Calculated properties

[LDA] polar orthorhombic (Pca21) Hf0.25Zr0.75O2 with Ba on 3.12% of the cation sites and compensating vacancies on 1.56% of the O sites, zero stress, one Zr24Hf7BaO63 special quasirandom structure (SQS) (remark: not checked against measurements): K_VRH = 209 GPa, modulus of rigidity (Hill average) = 104 GPa